Calculated properties

- α-Ga₂O₃ (R-3c) with Al at 3.12% of the Ga positions and a dopant density of 1.3 × 10²¹ /cm³, periodic array of neutral dopants, at the undoped r2SCAN lattice, no spin-orbit coupling: HSE06 on r2SCAN geometries (remark: not checked against measurements) root-mean-square matrix element for electron scattering by dopants, multiplied by the cell volume, at wavevector transfer 0.70 Å⁻¹ and 1.31 eV from the band edge 27 eV Å³
- cluster of 2 Rh atoms on Si(111) with each top Si atom bonded to one CH₃, unreacted with the surface: r2SCAN+rVV10 (remark: this method missed its lab check; may include a change of the surface itself; an atom lies within the surface; the lowest form lies wholly beneath the top layer; the two forms lie at unlike depths, so it's no preference of shape) energy of the heaped or upright form relative to the flat-lying form 5.71 eV
- β-Si₃N₄(0001) with 6.0 Si-H and 6.0 NH per nm², etch step (*N)2(*NH)SiH + HF(g) → (*N)2(*NH)SiF + H2(g) (HF replacing H), 1.50 nm² cell: RPBE//r2SCAN+rVV10 (remark: r2SCAN+rVV10 missed its lab check on barriers) ΔE‡ relative to the adsorbed reactants 1.55 eV, transition-state energy relative to the separated reactants 1.41 eV, reverse activation energy relative to the adsorbed products 2.70 eV
- O_i in the interfacial region of HfO₂ on Ge(001), 0.5 Å into the Ge from interface 1, the upper (001) face of Ge against HfO2, bonded to 2 Ge at charge +2, bonded to 1 Ge + 1 Hf at charge -2: TASK (remark: one site in one model; shallow levels aren't counted; includes a wider rearrangement of the stack; the defect moves or rebonds away from this site; its depth differs with its charge) most stable defect charge state with the Fermi energy at the top of the germanium valence band 2 e, stable charge q with the Fermi energy at the bottom of the Ge conduction band -2 e
- amorphous Ga-Zn-O with Ga:Zn = 1:5, Zn atom (bonded to 4 O; 3.60 Å from the defect) at interstitial H (charge +1; as a hydroxyl; nearest metals Zn at 2.4 Å, Zn at 2.6 Å, Zn at 3.1 Å, Ga at 3.1 Å and Zn at 3.1 Å): LAK on r2SCAN geometries (remark: such values missed their lab check; a learned potential made the glass) zinc-67 quadrupolar coupling C_Q 16.1 MHz
- hydroxylated α-quartz SiO₂(0001) surface with a geminal silanol density of 9.7 OH/nm², etch step (*O)2SiF2 + HF(g) + NH3(g) → (*O)SiF3 + *OH + NH3(g) (HF breaking the Si-O back bond, with NH3 as the proton's relay), 1.44 nm² cell: ωB97M-V//r2SCAN+rVV10 with a CCSD(T) cluster correction (remark: r2SCAN+rVV10 missed its lab check on barriers; a barrierless path may exist; a higher saddle may lie on the way; the saddle covers only a later part of the step; the saddle covers only part of the step) reverse activation energy from the adsorbed products 0.31 eV
- tetragonal STO, point defect Os_Ti, net spin 1 μB at charge -1 and 0 μB at charge -2: r2SCAN meta-GGA (remark: depends on the cell's size; may include a distortion of the host itself; such barriers missed their lab check, and real ones can be far lower) classical electron-capture energy barrier from the crossing of the configuration-coordinate curves, initial charge -1 0.05 eV, Marcus barrier height for electron trapping at the defect with charge -1 0.05 eV, Marcus activation energy for hole capture by the defect in charge state -2 1.61 eV
- polar orthorhombic (Pca21) HfO₂ with Ce on 12.5% of the cation sites, (111) film at -2% biaxial strain, one quasi-random Hf28Ce4O64 cell, uniform polarization reversal with oxygen crossing the cation planes, through Pbcm: DFT-LDA (remark: not checked against measurements) polarization reversal barrier 149.8 meV per formula unit, ΔE(reversed − initial), same dopant site occupancy 7.8 meV per formula unit, ½ΔP on switching, c-axis component 70.7 μC/cm2
- zero-bias junction of FE ZrO₂(001) (Pca2_1) with N-terminated TiN(111) on both sides, 8 cation planes thick, rock-salt TiN strained to fit the film, abrupt single-domain model, polarization counted from cubic fluorite, planes counted from the interface that the polarization points away from: r2SCAN+rVV10 (remark: not checked against measurements; an electrode reconstructed) local cation–anion polar displacement normal to the interface at cation plane 2 0.37 Å, local cation–anion polar displacement normal to the interface at cation plane 3 0.37 Å, local cation–anion polar displacement normal to the interface at cation plane 4 0.38 Å, local cation–anion polar displacement normal to the interface at cation plane 5 0.38 Å, local cation–anion polar displacement normal to the interface at cation plane 6 0.40 Å, local cation–anion polar displacement normal to the interface at cation plane 7 0.41 Å
- oxidative addition Mo(C₆H₆)(CO)₂(g) + H₂O(g) → MoH(C₆H₆)(OH)(CO)₂(g): ωB97X-D3(BJ) Hirshfeld partial charge on the Mo atom of the first reactant 0.32 e, reacting O-H bond distance in reactant 2 0.96 Å, BO_Mayer(O–H) of the reacting bond in reactant 2 1.00, Hirshfeld charge on O in the second reactant -0.33 e
- gaseous P2H4, name: diphosphane: binary-encounter-Bethe (BEB) theory on G0W0 levels//ωB97X-D3(BJ) (remark: not checked against measurements) total cross section for ionization by electron impact at 70 eV 9.36 Å², total cross section for ionization by electron impact at 100 eV 8.61 Å², total cross section for ionization by electron impact at 200 eV 6.29 Å², total cross section for ionization by electron impact at 500 eV 3.46 Å², total cross section for ionization by electron impact at 1000 eV 2.04 Å²
- clean Pt(111), band of the symmetric Mo-Cl stretch of Cl bonded to Mo (one mode per cell) at the reacting site after the step MoO2Cl2 → MoOCl2* + O*, 1.1 nm² cell: rev-vdW-DF2 (remark: the product may have lower forms) bond length averaged over the stretching bonds 2.280 Å
- Si-doped MgZnO₂ (Pmc2₁), 6.25% Si_Zn, 1.3×10²¹ cm⁻³, ordered alloy, periodic array of neutral dopants, at the undoped r2SCAN lattice, no spin-orbit coupling: HSE06 on r2SCAN geometries (remark: this method missed its lab check) Fermi level position with respect to the valence band edge (E_F − E_v) 5.142 eV, absorption-edge blueshift 1.327 eV, electron optical mass 0.556 m_e, unscreened plasma frequency 2.56 eV
- amorphous In-Zn-O with In:Zn = 1:5, Zn atom (bonded to 4 O; 3.38 Å from the defect) at an O vacancy holding two H (charge 0; as two H on metals; the missing O was bonded to 2 In and 2 Zn; nearest metals Zn at 2.1 Å, Zn at 2.1 Å, In at 2.2 Å, In at 2.8 Å and Zn at 3.2 Å): r2SCAN meta-GGA (remark: not checked against measurements; a learned potential made the glass; with the core hole its sign may differ) initial-state Zn 1s core-level shift (CLS) from the mean Zn binding energy in the defect-free film -0.05 eV, Zn 1s binding energy shift without final-state effects, relative to the same atom in the absence of the defect 0.07 eV
- non-crystalline In–Ga–Zn oxide with [In]:[Ga]:[Zn] = 1:1:2, O atom (neighbours Ga at 1.88 Å (which has 3 O), Ga at 1.88 Å (4 O), In at 2.17 Å (4 O); 5.83 Å from the defect) at an O vacancy (charge +1; the missing O was bonded to 2 Ga and 1 Zn; nearest metals Ga at 1.9 Å, Zn at 2.3 Å, Ga at 2.4 Å, Zn at 3.1 Å and Ga at 3.5 Å): LAK on r2SCAN geometries (remark: not checked against measurements; a learned potential made the glass; this form is never the stable one in HSE06) ¹⁷O Fermi contact term -105 MHz, smallest-magnitude ¹⁷O A-tensor principal component -96.0 MHz, intermediate-magnitude principal value of the ¹⁷O hyperfine tensor -96.0 MHz, ¹⁷O hyperfine tensor eigenvalue of greatest magnitude -124 MHz
- Ru(0001) with 0.25 ML of O in hcp hollows, (2×2), band of the symmetric W-F stretch of F bonded to Ru and W (one mode per cell) at the reacting site after the step WF6 → WF5* + F*, 1.0 nm² cell: rev-vdW-DF2 (remark: not checked against measurements; the product may have lower forms) per-cell infrared absorption intensity for light polarized normal to the surface 23 km/mol
- amorphous In-Ga-O with In:Ga = 1:5, O atom (neighbours Ga at 1.82 Å (which has 4 O), Ga at 1.86 Å (4 O), In at 2.23 Å (6 O)), defect-free, quenched sample 3, 1 eV broadening, energy scale calibrated to ZnO's measured peak: LAK with a full core hole on r2SCAN geometries (remark: not checked against measurements; a learned potential made the glass) O K-edge XANES peak height (absolute cross section, peak 1 of 2) 1.19 Mb, σ_abs at O K-edge peak 2 of 2 0.91 Mb
- interstitial O atom just below the stepped (211) surface of iridium, 1.4 O atoms/nm², most stable site up to 2.15 Å deep: rev-vdW-DF2 vibrational wavenumber of O in the frozen host (lowest of its three modes) 532 cm⁻¹, frequency ν of the second stiffest of the three localized O modes with the host held fixed 545 cm⁻¹, largest of the three oxygen vibration frequencies in the rigid-lattice approximation 558 cm⁻¹
- Ge(111) with a single hydrogen atom chemisorbed on each first-layer germanium atom, etch step (*Ge)GeHCl2 → *GeH + GeCl2(g) (GeCl2 leaving), 1.25 nm² cell: rev-vdW-DF2//r2SCAN+rVV10 (remark: r2SCAN+rVV10 missed its lab check on desorption) ΔE for the reaction giving separated products 0.90 eV
- amorphous Ga-Zn oxide (Ga:Zn = 1:1), Zn atom (bonded to 5 O; 3.14 Å from the defect) at interstitial H (charge +1; as a hydroxyl; nearest metals Ga at 2.3 Å, Zn at 2.4 Å, Zn at 2.5 Å, Ga at 2.7 Å and Ga at 2.8 Å): HSE06 on r2SCAN geometries (remark: such values missed their lab check; a learned potential made the glass) zinc-67 quadrupolar coupling C_Q 19.2 MHz
- bcc W, Σ3 (112)[11̄0] symmetric tilt GB, pulled along its normal at 0 K with the lateral lattice held, 20-site bicrystal 2.7 Å across at its narrowest with boundaries 13 Å apart, 450 eV cutoff, strain counted from the clean bicrystal's length, tension positive: r2SCAN meta-GGA (remark: not fully relaxed) axial stress at an applied strain of 24.75% 29.8 GPa, axial stress at an applied strain of 25.5% 31.2 GPa, axial stress at an applied strain of 27% 33.5 GPa
- InGaZnO4 [P2/m], W on In's site next to interstitial F, with its cations ordered, on the In site with 6 O neighbours at a mean 2.19 Å, net spin 0 μB at charge +2 and 1 μB at charge +1, in a metastable form at charge +1: HISS (remark: such values missed their lab check) 0 K emission peak width (FWHM) for capture of a VBM hole by the +1 charge state 0.48 eV
- sapphire (aluminum oxide), point defect Ptᵢ, net spin 1 μB at charge -1 and 0 μB at charge -2, in a metastable form at charge -2: DD-r2SCAN (remark: one charge is never the lowest (negative U); such barriers missed their lab check, and real ones can be far lower) classical electron-capture energy barrier from the crossing of the configuration-coordinate curves, initial charge -1 0.56 eV, Marcus barrier height for electron trapping at the defect with charge -1 0.29 eV
- monoclinic zirconium dioxide, V_O–Mg_Zr pair, charge +1, spin 1/2, on the O site with 3 Zr at a mean 2.09 Å, about C1 symmetry, nucleus: Mg with 6 O at 2.06 to 2.19 Å, part of the defect, 2.19 Å from the atom with the most spin: r2SCAN on HSE06 geometries (remark: this charge is never the stable one; the isotropic part lacks core polarization) A_iso(²⁵Mg) 2.38 MHz, ²⁵Mg axial hyperfine parameter b (A∥ = a + 2b) -0.28 MHz
- vanadium disilicide [No. 180], one P atom captured by the V monovacancy, P next to 8 Si and 4 V, one Si atom moved from its own site to a site of V: r2SCAN meta-GGA (remark: rough, from a coarse k-mesh) Ω_rel 2.8 Å^3
- single Sb adatom on θ-TaN(0001), with a full layer of NH in the places of the next N: rev-vdW-DF2 (remark: an idealized termination) closest N separation at the energetically most favourable adsorption site 2.15 Å, adatom height at the lowest-energy site, relative to the outermost atom of the clean surface 0.77 Å, Bader charge at the preferred adsorption site 0.72 e, abs(m_s) of the adatom from Hirshfeld partitioning, lowest-energy adsorption site 0.00 μB
- (2×1)-reconstructed Si₀.₅Ge₀.₅(100) with each dimer atom capped by a single Cl, Cl atom (bonded to Si of the surface; Cl-surface Si 2.11 Å) of reacted Cl2 (split into 2 × Cl (on Si)), coverage 0.82 per nm²: PBEsol ΔSCF on r2SCAN+rVV10 geometries (remark: not checked against measurements; one random arrangement of the alloy; other products may be lower) BE(Cl 2p3/2) − BE(Cl 2p3/2, Cl bonded to Cl in Cl₂ gas) -3.27 eV
- silicon carbide [No. 186], wurtzite structure, in shear on (0001) along [2-1-10], other stresses relaxed: r2SCAN meta-GGA volume strain ε_V under 1.4% applied shear strain 0.0 %, volume strain ε_V under 3.5% applied shear strain 0.0 %, volume strain ε_V under 7% applied shear strain 0.0 %, volume strain ε_V under 10.5% applied shear strain -0.1 %, volume strain ε_V under 14% applied shear strain -0.2 %, volume strain ε_V under 17.5% applied shear strain -0.4 %
- amorphous In-Ga-O with In:Ga = 3:1, O atom (bonded to 3 In and 1 Ga; 3.58 Å from the defect) at an O vacancy (charge +2; the missing O was bonded to 4 In; nearest metals In at 2.1 Å, In at 2.2 Å, In at 2.4 Å, In at 2.6 Å and In at 3.5 Å): LAK on r2SCAN geometries (remark: such values missed their lab check; a learned potential made the glass; the structure isn't a minimum in HSE06) ¹⁷O C_Q -2.11 MHz
- monoclinic HfO2 [P21/c], Sr on Hf's site next to interstitial Cu, charge -1, atom: O with 2 Hf at 2.00 to 2.11 Å, 1 Cu at 2.05 Å and 1 Sr at 2.35 Å, 2.1 Å from the defect: PBEsol ΔSCF on r2SCAN geometries (remark: such values missed their lab check) O 1s core-level shift relative to the same site in the perfect crystal -0.40 eV, O 1s XPS chemical shift vs. the mean of all oxygen sites in the defect-free crystal -0.64 eV
- amorphous In-Zn-O with In:Zn = 1:2, O atom (bonded to 2 In and 2 Zn; 3.01 Å from the defect) at an O vacancy holding two H (charge 0; as two H on metals; the missing O was bonded to 2 In and 2 Zn; nearest metals In at 2.1 Å, Zn at 2.2 Å, Zn at 2.4 Å, In at 2.8 Å and Zn at 3.0 Å): LAK on r2SCAN geometries (remark: such values missed their lab check; a learned potential made the glass; includes a lasting rearrangement of the glass) ¹⁷O C_Q 1.15 MHz
- wurtzite ZnS with Cd on 33.3% of the cation sites, stress-free, one quasi-random Zn32Cd16S48 cell: r2SCAN+rVV10 mean BEC of Zn perpendicular to c 1.97 e, average Born effective charge of Zn, ∥ c 2.06 e, mean BEC of Cd perpendicular to c 2.07 e, average Born effective charge of Cd, ∥ c 2.17 e, mean BEC of S perpendicular to c -2.00 e, average Born effective charge of S, ∥ c -2.10 e